DFT results

Task: estimate the r2SCAN result for AgCrO4 (P21/c).
Answer: electron density of states mass 4.8 m_e, effective density of conduction states at 300 K 2.6e+20 per cm³, distance to the next conduction band of its spin 0.22 eV, hole mass 12 m_e, hole density of states mass 10 m_e and effective density of valence states at 300 K 8.1e+20 per cm³

Task: estimate the r2SCAN result for SrGeOSe2 (P212121).
Answer: electron effective mass 0.41 m_e

Task: estimate the r2SCAN result for BaRhZn2In (P4/mmm, no. 123).
Answer: states at the Fermi level per eV per atom of its element (Ba 5d) 1.20, states at the Fermi level per eV per atom of its element (Rh 4d) 0.38, states at the Fermi level per eV per atom of its element (Zn 3d) 0.007, states at the Fermi level per eV per atom of its element (In 5s) 0.015 and states at the Fermi level per eV per atom of its element (In 5p) 0.44

Q: What does r2SCAN+rVV10 give for C12H14N4O6Zn (P-1, no. 2)?
A: The electrons per atom (filled shells, Zn 3d) is 10, the band centre from the valence band top (filled shells, Zn 3d) is -3.92 eV, the electrons per atom (filled shells, C 2p) is 2.6, the band centre from the valence band top (filled shells, C 2p) is -5.29 eV, the electrons per atom (filled shells, O 2p) is 4.9 and the band centre from the valence band top (filled shells, O 2p) is -3.30 eV.